Calculated properties

Fe4N [Pm-3m], +1% uniaxial strain along [001], other dimensions held by GGA-PBE → density of electronic states g(E) within roughly 0.2 eV on either side of the Fermi level 0.866 states/eV per atom, electron spin polarization in an energy window around EF -67.49 %, maximum spin magnetic moment on a single atom 2.946 Bohr magnetons; vs experiment: unstrained Fe4N (perovskite type, Pm-3m): ordered moment 2 μB (for Fe, Fe(f) site)